Calculated properties

Task: estimate the RPBE result for the (101) surface of BaSrSb3 in Pnna.
Answer: adsorption energy of whole NH3 in RPBE -0.59 eV